Computed values

According to PBE0-D3(BJ)/SMD//B3LYP-D4, the Si-O bond cleavage of Si(OH)2F-OH by aqueous HF together with HCl (microsolvated by 3 additional H2O, c(preassociated etchant) = 1 mol/L, associative path) (remark: this method missed its lab check; the change with temperature is unreliable) has a lg(k/s⁻¹) per bond from Eyring theory at 80 °C and c(preassociated etchant) = 1 mol/L of 4.4.

At the level of a mean-field microkinetic model on optB88-vdW//rev-vdW-DF2 (worse than guessing on published processes), thermal ALD of iridium films on Ir(111) from Ir(CH2CHCH2)3, with N2O as the second reactant (doses: 10 Pa for 2 s then 100 Pa for 10 s, with 5 s purges) (remark: this model missed its lab check; the precursor already loosens a ligand as it lands; the model has no sink for the precursor's carbon, so any that stays limits growth; no growth of Ir, with solid C favoured; that may be false, as this functional puts deposition too far uphill) shows a net areal density of Ir atoms added per cycle at 100 °C of 0.046 atoms/nm².

At the RPBE on rescaled rev-vdW-DF2 geometries level, Al-terminated NiAl(100) with one Al atom in the surface plane replaced by Sn (remark: the same calculation in rev-vdW-DF2 missed its lab check on pure metals; the clean slab may be magnetic) shows a substitution energy E_sub (Sn from solid α-Sn, Al to solid Al) of -0.20 eV.

According to DFT (r2SCAN), an O atom (bonded to 3 In; 3.84 Å from the defect) at interstitial H (charge -1; as a hydroxyl; nearest metals In at 2.4 Å, Ga at 2.5 Å, In at 2.8 Å, In at 2.8 Å and In at 3.2 Å) in amorphous In-Ga-Zn oxide (In:Ga:Zn = 2:1:1) (remark: not checked against measurements; a learned potential made the glass; it may ionize in a larger cell; metals trap two of the electrons, and in HSE06 such forms are almost never as stable as charge +1; includes a lasting rearrangement of the glass; without the cell's charged background, about 0.2 eV higher per unit of positive charge; with the core hole its sign may differ) has an O 1s binding energy shift in the initial-state approximation, relative to the O mean in the pristine film of -0.06 eV and a ΔE_B(O 1s, initial state) with respect to the same site in the defect-free cell of 0.04 eV.

According to DD-PBE0 on HSE06 geometries, Au on Al's site in wurtzite AlN [P63mc] (charge +1, spin 3/2, about C3v symmetry, nucleus: Au with 4 N at 2.11 to 2.12 Å, part of the defect and with the most spin) (remark: transition-metal guests' couplings missed their lab check; the orbital term is left out, and may be large) has an A_iso(¹⁹⁷Au) of -132 MHz and a dipolar part T of the ¹⁹⁷Au hyperfine coupling (A∥ = a_iso + 2T) of -0.41 MHz.

At the DFT (r2SCAN) level, an O atom (bonded to 1 In and 3 Zn; to 1 In and 4 Zn without the defect; 3.58 Å from the defect) at an O vacancy (charge +2; the missing O was bonded to 4 Zn; nearest metals Zn at 2.0 Å, Zn at 2.4 Å, Zn at 2.8 Å, Zn at 2.8 Å and Zn at 3.1 Å) in amorphous indium-zinc oxide (1:2 In:Zn) (remark: such values missed their lab check; a learned potential made the glass; includes a lasting rearrangement of the glass) shows a ¹⁷O C_Q of 3.08 MHz and an EFG asymmetry parameter η of 0.59.

According to transition-state theory on PBEsol with r2SCAN+rVV10's prefactor, a single Os atom adsorbed on Au(111) (remark: the same calculation in r2SCAN+rVV10 missed its lab check on barriers; only a scale, as the barrier is under 3 kT) has a single-path hopping rate in the most favourable direction at 250 °C of 1.7e+11 s⁻¹ and a single-path hopping rate in the most favourable direction at 400 °C of 3e+11 s⁻¹.

According to rev-vdW-DF2, HCOOH on Ru(0001) with 4.9 preadsorbed C2H5 per nm² (surface cell area 1.02 nm²) (remark: the layer has a lower arrangement that the search missed; the search may have missed a lower arrangement of the layer) has a nearest surface Ru distance from adsorbate O of 2.22 Å, a longest O-C bond length in the adsorbate of 1.31 Å, a C–H bond length in the adsorbate of 1.10 Å and an O–H bond length in the adsorbate of 1.05 Å.

According to rev-vdW-DF2, the band of the twist of CH2 bonded to C and Si (mixed with the rock of CH3 bonded to C; the higher in wavenumber of 2 such; one mode per cell) at the reacting site after the step O-H* + O-Si(nPr)Cl2* → (O)2Si(nPr)Cl* + HCl (earlier: Si(nPr)Cl3 binds at O-H and loses Cl as HCl) on amorphous SiO2 with 4.1 OH/nm² (cell area 1.5 nm²) (remark: not checked against measurements; one small patch, and a learned potential made the glass; the product may have lower forms) has a surface-normal component of the infrared intensity per cell of 0.5 km/mol.

At the r2SCAN+rVV10//rev-vdW-DF2 level, the reaction Rh(acac)(cod)* + O* → Rh(CH3C(O)CHC(CH2)O)(cod)* + OH* on Rh(100) (acac: acetylacetonate, cod: 1,5-cyclooctadiene) (remark: the same calculation in rev-vdW-DF2 missed its lab check) shows a reaction barrier referenced to the separately adsorbed reactants of 1.00 eV.

At the ωB97X-D3(BJ) level, the homogeneous gas-phase silylation step Ti(CH3)Cl3 + SiHCl3 → Ti(SiCl3)Cl3 + CH4 shows a length of the first reactant's titanium–carbon bond undergoing reaction of 2.01 Å, a Mayer's bond order for the reacting titanium-carbon bond in the first-listed reactant of 1.20, a Hirshfeld charge q_Ti in reactant 1 of 0.45 e, a H–Si interatomic distance for the bond undergoing reaction in the second reactant of 1.47 Å and a MBO(H–Si) for the reacting bond in the second reactant of 0.94.

According to DFT (r2SCAN), an O atom (bonded to 1 In and 2 Zn; to 1 In and 3 Zn without the defect; 3.80 Å from the defect) at interstitial H (charge +1; as a hydroxyl; nearest metals Zn at 2.3 Å, Zn at 2.4 Å, Zn at 2.5 Å, Zn at 2.8 Å and In at 3.3 Å) in amorphous indium-zinc oxide (1:3 In:Zn) (remark: not checked against measurements; a learned potential made the glass; includes a lasting rearrangement of the glass; without the cell's charged background, about 0.2 eV higher per unit of positive charge; with the core hole its sign may differ) has an O 1s binding energy shift in the initial-state approximation, relative to the O mean in the pristine film of -0.47 eV and a ΔE_B(O 1s, initial state) with respect to the same site in the defect-free cell of -0.06 eV.